First-principles data

| formula | space group | theory | remark | result |
|---|---|---|---|---|
| InB5N6 | P-6m2, no. 187 | LDA | doubtful | mean density of states in a window of roughly ±0.4 eV centred on EF 0.075 states/eV per atom |
| CoPtAl2 | Pmc21, no. 26 | PET-OMat-S (machine-learned potential) | - | shear modulus (VRH average) 52.34 GPa; aggregate Young's modulus Y (VRH) 140.5 GPa; Poisson's ratio (Hill) 0.342; vL (polycrystal) 4.884 km/s; speed of sound (shear waves, polycrystal) 2.392 km/s; θD^el 332.1 K |